{"formula": "Cs4Fe2S5", "sg": "P-1, #2", "xc": "r2SCAN+rVV10", "calculated smallest direct gap [eV]": 1.30}
{"formula": "AgCuPu2O8", "sg": "P-1, #2", "xc": "HSE", "calculated smallest direct gap [eV]": 1.83}